According to PBEsol, TiPbF6 (space group Fm-3m, no. 225) (+1.5% [001] uniaxial strain) (remark: without LO-TO splitting) has a highest-frequency Γ mode without LO–TO splitting of 615 cm^-1. According to LDA, LaAs2O4Br (space group P4/mmm, no. 123) (remark: without LO-TO splitting) has a highest-frequency Γ mode without LO–TO splitting of 537 cm^-1. According to HSE06, RhPSe (space group P2_13, no. 198) (remark: without LO-TO splitting) has a highest-frequency Γ mode without LO–TO splitting of 413 cm^-1. At the r²SCAN level, WPtBaO6 (space group P312, no. 149) (remark: without LO-TO splitting) shows a highest-frequency Γ mode without LO–TO splitting of 762 cm^-1. At the PBEsol level, V2LuLaO8 (space group I-4m2, no. 119) ((001) plane strained biaxially by -0.5%) (remark: without LO-TO splitting) shows a highest-frequency Γ mode without LO–TO splitting of 906 cm^-1. At the r²SCAN level, YCsS2 (space group R-3m, no. 166) (remark: without LO-TO splitting) shows a highest-frequency Γ mode without LO–TO splitting of 273 cm^-1. At the r²SCAN level, Ni4Sr3BaSi4 (space group I4mm, no. 107) (pressure: 2 GPa) (remark: without LO-TO splitting) shows a highest-frequency Γ mode without LO–TO splitting of 368 cm^-1. According to BEEF-vdW, Zn2PtY3 (space group P4/mmm, no. 123) (remark: without LO-TO splitting) has a highest-frequency Γ mode without LO–TO splitting of 178 cm^-1.